ZnY2Sc (P4/mmm) by r²SCAN => density ρ 4.589 g/cm^3, mean nearest-neighbour distance 3.169 Å, lattice constant a 3.521 Å, lattice parameter c 8.410 Å, ⟨d⟩ from the Zn site to its 12 NNs 3.222 Å
Ba2In2AgAuSe2Te4 (Amm2) by GGA-PBEsol => density ρ 7.214 g/cm^3, mean nearest-neighbour distance 2.839 Å, lattice constant a 11.53 Å, b-axis lattice constant 4.416 Å, lattice parameter c 13.36 Å, ⟨d⟩ from the In site to its 10 NNs 3.272 Å
IrLaGe (P4/nmm) by r²SCAN => density ρ 10.05 g/cm^3, mean nearest-neighbour distance 2.733 Å, lattice constant a 4.201 Å, lattice parameter c 7.558 Å, ⟨d⟩ from the Ir site to its 4 NNs 2.546 Å
CuCo$_{3}$MnZr (R3m) by GGA-PBEsol => density ρ 8.615 g/cm^3, mean nearest-neighbour distance 2.459 Å, lattice constant a 4.756 Å, lattice parameter c 11.41 Å, average bond length from Co to its 6 closest atoms 2.367 Å, average bond length from Mn to its 6 closest atoms 2.346 Å
CsI$_{2}$ (C2/m) by r²SCAN => density ρ 3.841 g/cm^3, mean nearest-neighbour distance 3.345 Å, lattice constant a 7.375 Å, b-axis lattice constant 7.373 Å, lattice parameter c 12.84 Å, β (conventional cell) 106.6 °
Cr$_{2}$CP$_{2}$ (R$\bar{3}$m) by rVV10 => density ρ 5.219 g/cm^3, mean nearest-neighbour distance 2.186 Å, lattice constant a 3.013 Å, lattice parameter c 21.61 Å, ⟨d⟩ from the Cr site to its 3 NNs 2.019 Å
AgRbC$_{2}$ (P4/mmm) by r²SCAN => density ρ 3.371 g/cm^3, mean nearest-neighbour distance 1.937 Å, lattice constant a 4.497 Å, lattice parameter c 5.294 Å, ⟨d⟩ from the Rb site to its 8 NNs 3.240 Å
Mg2CoZn2In (C2/m) by r²SCAN => density ρ 5.893 g/cm^3, mean nearest-neighbour distance 2.670 Å, lattice constant a 8.879 Å, b-axis lattice constant 5.083 Å, lattice parameter c 5.196 Å, β (conventional cell) 121.9 °